DFT results

We ran PBEsol on C3Hf2Ta2 (space group No. 12) (compare: mixture) and found that its E_g (PBEsol) is 0.00 eV.